With PET-MAD-S 1.6 (machine-learned potential), we obtain for YSc2InAs4 [I4/mmm] a formation energy of -1.2 eV atom⁻¹.

Calculations on orthorhombic Rh₂ZnGe₃ [Fmm2, orthorhombic] with DFT (PBE) yield a formation energy of -0.3 eV atom⁻¹.

Calculations on monoclinic GaB₃N₂P₂ [P2₁/m, monoclinic] with r2SCAN+rVV10 (remark: doubtful: it includes the strain energy of another functional's geometry) yield a formation energy of -0.2 eV atom⁻¹.

With MACE-MPA-0 (machine-learned potential), we obtain for Lu2InGaO6 [P-6m2] a formation energy of -2.8 eV atom⁻¹.

Calculations on orthorhombic SrV₃O₇ [Pmmn, orthorhombic] with PBE+U yield a formation energy of -2.7 eV atom⁻¹.

Calculations on WZrN2 [Pmma] with PET-OMat-S (machine-learned potential) yield a formation energy of -0.8 eV atom⁻¹.

Calculations on tetragonal ordered BaCl₀.₄Br₁.₆ [P4/n, tetragonal] with DFT (PBEsol) yield a formation energy of -2.5 eV atom⁻¹.

Measurements on NaBr (Fm-3m) find a formation enthalpy of -361.02 kJ/mol (298.15 K). Calculations on NaCl-type sodium bromide with DFT (PBEsol) (remark: doubtful: the reference from which the result counts may be unsound) yield a formation energy of -1.7 eV atom⁻¹.